Computed values

r²SCAN run on Au2ScCa (space group #123) finished: nearest neighbours (Sc–Au) = 2.88 Å, nearest neighbours (Ca–Au) = 3.19 Å
r²SCAN run on GaZnPtCo (space group #216) finished: nearest neighbours (Co–Ga) = 2.59 Å, nearest neighbours (Co–Zn) = 2.59 Å, nearest neighbours (Pt–Zn) = 2.59 Å
r2SCAN+rVV10 run on KNaGe2Cl6 (space group C2/c) finished: nearest neighbours (Ge–Cl) = 2.32 Å, nearest neighbours (Na–Cl) = 2.78 Å, nearest neighbours (K–Cl) = 3.10 Å
r²SCAN run on Ag6SeSCl2 (space group #1) finished: nearest neighbours (Ag–S) = 2.46 Å, nearest neighbours (Ag–Cl) = 2.55 Å, nearest neighbours (Ag–Se) = 2.58 Å